Computed values

reaction Ru(tmm)(CO)3* → Ru(CO)3* + tmm* on Ru(0001) precovered with 7.5 CO per nm², 1.59 nm² cell, tmm: trimethylenemethane by r²SCAN+rVV10//rev-vdW-DF2 (remark: the same calculation in rev-vdW-DF2 missed its lab check on clean surfaces' barriers; a lower path may have been missed; only an estimate, as no saddle converged) => activation barrier from the adsorbed reactant 1.00 eV, energy of the transition state relative to the gas-phase reactant -2.21 eV
Rh(cod)(Cp)* → Rh(cyclo[CCH2CH2CHCHCH2CH2CH])(Cp)* + H* on Rh(100), cod: 1,5-cyclooctadiene by r²SCAN+rVV10//rev-vdW-DF2 (remark: the same calculation in rev-vdW-DF2 missed its lab check; only an estimate, as no saddle converged) => activation barrier from the adsorbed reactant 0.53 eV, energy of the transition state relative to the gas-phase reactant -1.88 eV
the reaction MoF6* → MoF5* + F* on Mo(321) precovered with 7.2 CO per nm², 1.11 nm² cell by r²SCAN+rVV10//rev-vdW-DF2 (remark: the same calculation in rev-vdW-DF2 missed its lab check on clean surfaces' barriers; the layer rearranges into a higher form than its reference, and a lower one may exist; an adsorbed state may be short-lived) => activation barrier from the adsorbed reactant 0.42 eV
reaction Ir(Cp)* → Ir(cyclo[CCHCHCHCH])* + H* on Ir(100) by rev-vdW-DF2 (remark: this method missed its lab check) => activation barrier from the adsorbed reactant 1.31 eV